DFT results

| Formula | Symmetry | Method | Remark | Mg<sub>5</sub>STe<sub>4</sub>–Mg<sub>5</sub>SeTe<sub>4</sub> mixing energy (I-4m2 endmembers as reference) [meV per atom] |
|---|---|---|---|---|
| Mg₁₀SeSTe₈ | C222, #21 | WC | doubtful: it includes the strain energy of another functional's geometry | -0.031 |